| crystal | case | method | remark | attempt frequency at 300 °C [s⁻¹] |
|---|---|---|---|---|
| inward diffusion of F at the Si-terminated Mo3Si(110) surface | the most weakly bound atom of an adsorbed layer of 4.4 F atoms/nm² (3 per cell), with the others left on the surface, from its most stable site on the surface to that up to 2.15 Å deep | rev-vdW-DF2 | not checked against measurements; the saddle leads to a state with another adatom moved | 1.3e+12 |